Simulation summary

* Te(10$\bar{1}$0)/Pb$_{2}$ZrTiO$_{6}$(110) [perovskite (100)] stack: r2SCAN+rVV10 dipole-induced potential shift at the interface 0.08 eV
* Sc2CoNiC (space group P4/mmm): r2SCAN+SOC m$_{orb}$(Sc) for M ∥ c -0.006 Bohr magnetons, m$_{orb}$(C) for M ∥ c -0.003 Bohr magnetons, μ$_{orb}$ of Sc (spins ∥ a) -0.006 Bohr magnetons, μ$_{orb}$ of Co (spins ∥ a) 0.029 Bohr magnetons
* CEu$_{2}$GeIr$_{2}$ (space group Immm, No. 71), 193Ir Mössbauer parameters: r²SCAN quadrupole splitting ΔE$_{Q}$ of Ir -7.43 mm/s, V$_{zz}$(Ir) -45.2 ×10²¹ V/m², EFG asymmetry (Ir) 0.64
* ordered Bi$_{2}$Te$_{1.5}$Se$_{1.5}$ (space group R3m, No. 160): HSE06+SOC Seebeck coefficient along a at zero doping and T = 300 K 3 μV K⁻¹, Seebeck coefficient along a at zero doping and T = 600 K -18 μV K⁻¹, Seebeck coefficient along a at zero doping and T = 900 K -36 μV K⁻¹, Seebeck tensor component S$_{cc}$ at 600 K without doping 314 μV K⁻¹, Seebeck tensor component S$_{cc}$ at 900 K without doping 288 μV K⁻¹
* 2H-WS2 (space group P63/mmc), P on W's site: r2SCAN+rVV10 with HSE06 band edges (remark: further charges may be stable) (1-/0) charge transition level above the VBM 0.35 eV, (1-/0) charge transition level below the CBM 1.22 eV
* BaGa$_{2}$O$_{8}$Si$_{2}$ (space group C2/c, No. 15), point defect O$_{\mathrm{i}}$: r2SCAN with HSE06 band edges (1+/2+) charge transition level above the VBM 0.26 eV
* CuSe$_{2}$(010)/Al$_{6}$Ge$_{5}$(10$\bar{1}$1) stack: r2SCAN+rVV10 (remark: this method failed a lab check: work of separation) W$_{sep}$ 1.75 J/m²
* C18H11F (space group P21): r2SCAN+rVV10 shifted to the HSE06 gap photon energy hν at the 10 per micron onset of direct absorption 2.37 eV
* As$_{4}$Co$_{6}$Zn (space group P$\bar{6}$m2, No. 187): r²SCAN θ$_{CW}$ 47 K
* AgAuGa$_{2}$S$_{4}$ (space group I$\bar{4}$, No. 82), 197Au Mössbauer parameters: r²SCAN quadrupole splitting ΔE$_{Q}$ of Au 1.07 mm/s, V$_{zz}$(Au) 10.1 ×10²¹ V/m², EFG asymmetry (Au) 0.00
* Mn$_{3}$P (space group I$\bar{4}$, No. 82): r²SCAN energy of the lowest-lying plasmon 19.81 eV, hyperbolic bandwidth 0.00 eV
* Ba$_{6}$S$_{4}$Se (space group Cmcm, No. 63): r2SCAN+rVV10 Ba–S nearest-neighbor distance 3.09 Å, Ba–Se nearest-neighbor distance 3.33 Å
* CoPdTe$_{6}$ (space group P$\bar{1}$, No. 2): r²SCAN avg. Bader charge (Co) 0.13 e, avg. Bader charge (Pd) -0.15 e, avg. Bader charge (Te) 0.00 e
* Cl$_{6}$MgNaV (space group P$\bar{3}$1c, No. 163): r2SCAN+SOC MAE density -0.12 MJ/m³, anisotropy energy E$_{ani}$ -0.16 meV per magnetic atom
* CaZn$_{2}$Si$_{2}$O$_{7}$·H$_{2}$O (space group Aea2, No. 41), at 300 K: r²SCAN phonon thermal conductivity along the a axis 3.1 W/(m·K), LTC along the b-axis 4.4 W/(m·K), κ$_{L}$ along c 4.6 W/(m·K)
* B2 TiCo (space group Pm-3m): BEEF-vdW spin magnetic moment μ$_{S}$ on the titanium atom 0.07 Bohr magnetons, spin magnetic moment μ$_{S}$ on the cobalt atom 1.07 Bohr magnetons
* Pt2PdSb (space group P4/mmm): r²SCAN V$_{zz}$(Pt) -19.5 ×10²¹ V/m², EFG asymmetry (Pt) 0.14
* La2Ti2O5Se2 (space group C2/m): r²SCAN vibrational Helmholtz free energy at 50 K 51 meV per atom, vibrational Helmholtz free energy at 100 K 49 meV per atom, vibrational Helmholtz free energy at 200 K 36 meV per atom, vibrational Helmholtz free energy at 298 K 15 meV per atom, vibrational Helmholtz free energy at 600 K -91 meV per atom, vibrational Helmholtz free energy at 1000 K -287 meV per atom
* InNbO4 (space group P2/c), interstitial In, in the growth that favours it most: r2SCAN with HSE06 band edges (remark: further charges may be stable) E$_{form}$ at the VBM (q = +1) 0.96 eV
* CuLaOSe (space group P4/nmm, No. 129), on the r2SCAN structure: G0W0 from r2SCAN theoretical E$_{gap}$ 2.8 eV [observed: band gap 2.82 eV (tetragonal, direct)]
* H$_{6}$Na$_{4}$Os (space group R$\bar{3}$c, No. 167), at 300 K: r²SCAN phonon thermal conductivity along the a axis 2.5 W/(m·K), LTC along the b-axis 2.5 W/(m·K)
* FePt$_{6}$Zn (space group P4/mmm, No. 123): r2SCAN+SOC MAE density 1.56 MJ/m³, anisotropy energy E$_{ani}$ 1.1 meV per magnetic atom, magnetic anisotropy field H$_{K}$ 8.3 T, dimensionless magnetic hardness (κ) 2.97, theoretical limit of the magnetic energy product (BH)_max 44 kJ/m³
* AsBi$_{3}$S$_{6}$ (space group Cmc2$_{1}$, No. 36): r2SCAN+SOC (remark: The undoped crystal's own electrons and holes change the coefficient by 10 μV/K or more up to 10¹⁸ per cm³ at 900 K, and the second set's often at heavier doping and lower temperature too. Those values hang on the gap, and on giving electrons and holes the same relaxation time. r2SCAN usually makes a gap too narrow. HSE06 gives these bands a gap of 1.39 eV) undoped Seebeck coefficient at 600 K 19 μV K⁻¹
* rutile O$_{2}$Ti (space group P4$_{2}$/mnm, No. 136), point defect Zn$_{\mathrm{i}}$: r2SCAN with HSE06 band edges (remark: further charges may be stable) (1+/2+) charge transition level above the VBM 3.25 eV, (1+/2+) charge transition level below the CBM 0.13 eV